Computed values

Calculations on a C atom (bonded to 2 H, N and C; C-N 1.47 Å, C-C 1.52 Å) of intact adsorbed Hf(NEtMe)4 on Ru(0001), with a quarter layer of O in hcp hollows (2×2) (coverage 0.57 per nm²) with r2SCAN on r2SCAN+rVV10 geometries yield a Bader charge of C (ground state) of 0.31 e, a Bader charge of C (with the core hole, counting its charge) of -0.74 e and an adsorbate's gain of Bader electrons with the core hole (which overstates the charge transfer) of 0.51.

Calculations on a C atom (in C2H7NSi; bonded to 3 H and N; one of 2 alike) of the adsorbed product of the step O-H* + O-SiH(NMe2)2* → (O)2SiH(NMe2)* + HNMe2 (earlier: SiH(NMe2)3 binds at O-H and loses NMe2 as HNMe2) on hydroxylated α-Al2O3(0001) slab carrying 15.3 bridging OH groups per square nanometer of surface (coverage 0.73 per nm²) with r2SCAN on r2SCAN+rVV10 geometries (remark: the product may have lower forms) yield a Bader charge of C (ground state) of 0.39 e, a Bader charge of C (with the core hole, counting its charge) of -0.74 e, an adsorbate's gain of Bader electrons with the core hole (which overstates the charge transfer) of 0.12 and a range of the initial-state C 1s shifts over the like atoms (highest less lowest) of 0.25 eV.